First-principles data

At the PBE level, AlCu₃ (space group P-3m1, No. 164) (at 2 GPa) shows an electronic DOS in a window of about ±0.2 eV centered on the Fermi energy of 0.279 states/eV per atom and a mean carrier speed at the Fermi energy of 7.574 10⁵ m/s.
According to PBE, AuMg₃ (space group P6₃/mmc, No. 194) (on the lattice of Mg3Ir) (remark: doubtful) has an electronic DOS in a window of about ±0.2 eV centered on the Fermi energy of 0.295 states/eV per atom.
At the r²SCAN level, Co₂NF (space group P-4m2, No. 115) (remark: doubtful) shows an electronic DOS in a window of about ±0.2 eV centered on the Fermi energy of 0.340 states/eV per atom.
According to PBEsol, MoWN₃F₃ (space group Cm, No. 8) (+2.4% biaxial strain in the (100) plane) has an electronic DOS in a window of about ±0.2 eV centered on the Fermi energy of 0.390 states/eV per atom, an E_strain of 12.45 meV atom⁻¹ and an average in-plane normal stress (+ tensile, − compressive) of 5.494 GPa.
At the r2SCAN+D3(BJ) level, Ga₂In₂N₃As (space group P3m1, No. 156) (at 4 GPa) (remark: doubtful: the k-mesh, or the interpolation on it, may be too coarse) shows an electronic DOS in a window of about ±0.2 eV centered on the Fermi energy of 0.173 states/eV per atom.
According to r²SCAN, VNbC (space group P3m1, No. 156) has an electronic DOS in a window of about ±0.2 eV centered on the Fermi energy of 0.403 states/eV per atom and a mean carrier speed at the Fermi energy of 2.628 10⁵ m/s.
According to LDA, Pt₂MoNb (space group Pmm2, No. 25) has an electronic DOS in a window of about ±0.2 eV centered on the Fermi energy of 0.515 states/eV per atom and a mean carrier speed at the Fermi energy of 5.071 10⁵ m/s.
According to r²SCAN, Al₂Ga₂N₃Sb (space group Pm, No. 6) has an electronic DOS in a window of about ±0.2 eV centered on the Fermi energy of 0.089 states/eV per atom.
According to LDA, Ga₃InN₃Sb (space group P3m1, No. 156) (-2.4% biaxial strain in the (0001) plane, other dimensions held) has an electronic DOS in a window of about ±0.2 eV centered on the Fermi energy of 0.117 states/eV per atom, an E_strain of 19.38 meV atom⁻¹ and an average in-plane normal stress (+ tensile, − compressive) of -9.039 GPa.
According to LDA, Ni₃GeSi (space group Cmcm, No. 63) (+1.5% shear strain between [001] and [100]) has an electronic DOS in a window of about ±0.2 eV centered on the Fermi energy of 0.402 states/eV per atom.
According to PBE, CuPt-ordered GaAs₀.₅Sb₀.₅ (space group R3m, No. 160) (-0.5% uniaxial strain along [0001]) has an electronic DOS in a window of about ±0.2 eV centered on the Fermi energy of 0.028 states/eV per atom, an E_strain of 0.216 meV atom⁻¹ and a uniaxial normal stress (compression negative) of -0.500 GPa.
According to PBEsol, Re₂GaCsO₆ (space group P4/mmm, No. 123) (-3% biaxial strain in the (001) plane) has an electronic DOS in a window of about ±0.2 eV centered on the Fermi energy of 0.542 states/eV per atom, a DOS spin polarization near EF of -32.46 %, a largest atomic spin magnetic moment of 0.247 μB and an average in-plane normal stress (+ tensile, − compressive) of -13.74 GPa.